Simulation summary

Crystal; Space group; Method; Result
MnTe2; Pnnm; r2SCAN with spin–orbit coupling; "Mn orbital moment for magnetization along the b axis 0.026 Bohr magnetons; manganese orbital moment m_orb for S ∥ a 0.043 Bohr magnetons"
VCrRh6; P4/mmm; r2SCAN with spin–orbit coupling; "Cr orbital moment for magnetization along the c axis 0.008 Bohr magnetons; chromium orbital moment m_orb for S ∥ a 0.003 Bohr magnetons"
WCr3Ir4; I4/mmm; r2SCAN with spin–orbit coupling; "Ir orbital moment for magnetization along the c axis 0.012 Bohr magnetons; iridium orbital moment m_orb for S ∥ a 0.016 Bohr magnetons"
Rb2Cu2MnS4; P42/mcm; r2SCAN with spin–orbit coupling; "Mn orbital moment for magnetization along the c axis -0.020 Bohr magnetons; manganese orbital moment m_orb for S ∥ a -0.003 Bohr magnetons"